{"formula": "CsAlTe₂", "sg": "I4/mcm", "xc": "r2SCAN meta-GGA", "wavenumber of the lowest-lying optical phonon at the Brillouin zone centre (negative if imaginary) [cm⁻¹]": 40.45, "average lattice thermal conductivity at 300 K [W/(m K)]": 1.517, "κph(300 K) perpendicular to the c axis [W/(m K)]": 0.649, "κL along the c axis at 300 K [W/(m K)]": 3.252, "mean κ_lat of the monoisotopic crystal at T = 300 K [W/(m K)]": 1.528}